F-43m HoNiSb(110) on P-43n Ag3PO4(110); r2SCAN+rVV10; work of separation 2.90 J/m^2; shortest nearest-neighbor distance across the interface 2.07 Å; interfacial dipole -1.25 eV
Pd(111) coating on monoclinic tungsten trioxide-type WO3(−101); r2SCAN+rVV10; equilibrium interface separation deq 1.80 Å
interface between Co3Ta and amorphous Al2O3; r2SCAN with HSE06 band edges (remark: a learned potential made the glass; doubtful); p-SBH 4.22 eV
Fm-3m Ir(111)/P6/mmm HfB2(0001) interface; r2SCAN+rVV10; work of separation 6.39 J/m^2; shortest nearest-neighbor distance across the interface 2.58 Å; Φ(film) − Φ(substrate) 0.816 eV
P-3m1 Er2O2Se(0001) on a P6_3mc ZnO(0001)A substrate; r2SCAN+rVV10 with HSE06 band edges (remark: 4f levels left out); valence-band offset (film minus the substrate) 1.51 eV; conduction-band offset (film minus the substrate) 1.97 eV
P-6m2 MoP(0001) on R-3m Ge4As2Te7(0001); r2SCAN+rVV10 with HSE06 band edges (remark: this method failed a lab check: a barrier's change between two metals on one substrate); p-SBH -0.0138 eV
F-43m VFeSb(110) on F-43m ScPdSb(110); r2SCAN+rVV10; work of separation 2.26 J/m^2; shortest nearest-neighbor distance across the interface 2.62 Å; interfacial dipole 0.273 eV
amorphous AlNdO3 on GaN; dielectric-dependent PBE0 (remark: a learned potential made the glass; 4f levels left out); calculated band gap of the dielectric 6.09 eV
I4_1/a CaZnF4(101)/I-42d CuInS2(101) interface; r2SCAN+rVV10; work of separation 1.14 J/m^2; shortest nearest-neighbor distance across the interface 2.11 Å; interfacial dipole 0.191 eV
P4_2/nmc ZrO2(001)/Fm-3m PbSe(110) interface, fit 2; r2SCAN+rVV10; work of separation 0.636 J/m^2; shortest nearest-neighbor distance across the interface 2.47 Å; interfacial dipole 0.106 eV
Ama2 Sr2GeSe4(100)/F-43m LiAlGe(110) interface, fit 2; r2SCAN+rVV10; work of separation 0.780 J/m^2; shortest nearest-neighbor distance across the interface 2.47 Å; interfacial dipole -1.45 eV
P6/mmm LaZn5(0001)/Fm-3m Au(100) interface, fit 3; r2SCAN+rVV10; work of separation 3.02 J/m^2; shortest nearest-neighbor distance across the interface 2.49 Å; Φ(film) − Φ(substrate) -0.454 eV
tetragonal Zr2Fe in I4/mcm; r2SCAN; incompressibility 102 GPa
Cmcm ZrSi2(010) on Aea2 Si2CN4(100); r2SCAN+rVV10; shortest nearest-neighbor distance across the interface 2.11 Å; interfacial dipole -1.15 eV
I4_1/a SrMoO4(001) on a Fd-3m Ca2Ta2O7(100) substrate; r2SCAN+rVV10 with HSE06 band edges; valence-band offset (film minus the substrate) -1.46 eV; conduction-band offset (film minus the substrate) 0.00555 eV
P4/nmm LaOF(100) on P-4m2 AlInP2(100) [zincblende (110)]; r2SCAN+rVV10; work of separation 1.92 J/m^2; shortest nearest-neighbor distance across the interface 1.79 Å; interfacial dipole -3.01 eV